First-principles data

According to SOGGA, Sr2ZnPAs (space group P2_1/m, No. 11) has a theoretical direct band gap of 0.385 eV.
According to vdW-DF3-opt2, a (110)-oriented surface of InAlBP3 (space group Pmn2_1, No. 31) (film thickness 10.5 Å) has a theoretical direct band gap of 0.657 eV.